First-principles data

Sc2GeS4 [C2/m] / GLLB-SC / calculated min. direct gap: 1.874 eV
MnNi2Bi [P4/mmm] / DFT (PBEsol) (remark: doubtful: it relaxed to a cell whose proportions differ from the given one's by over 8%) / electronic DOS in a window of about ±0.4 eV centered on the Fermi energy: 0.768 states/eV per atom / highest spin magnetic moment among all atomic sites: 3.313 μB
VRuFeIn [F-43m], same cell size and shape as TaRuFeIn / PET-OMat-S (machine-learned potential) / B0: 133 GPa
Mn3CoNi4 [I4/mmm], same cell size and shape as Mn3PtNi4 / DFT (PBEsol) / mean nearest-neighbor separation: 2.499 Å / mean bond length between the Co site and its 12 nearest neighbours: 2.531 Å
RhPd [I41/amd] / DFT (PBEsol) / V/N: 14.0 Å^3/atom
PtFe15 [Pm-3m], uniaxial strain ε = +0.5% along [001] / DFT (r2SCAN) / net spin moment: 2.47 μ_B/atom
anti-CdI2-type Ti2O / TM / V/N: 12.2 Å^3/atom
PtNiPb2O6 [R3] / DFT (r2SCAN) / V/N: 12.5 Å^3/atom